First-principles data

Calculations on Ru(acac)2(a) + O(a) = Ru(acac)(a) + CH3C(O)2CHC(CH3)O(a) on Ru(10-11) (acac: acetylacetonate) with RPBE//rev-vdW-DF2 (remark: the path may rise further; a much lower path may exist; only an estimate, as no saddle converged) yield a ΔE‡ from the separately adsorbed reactants of 2.21 eV.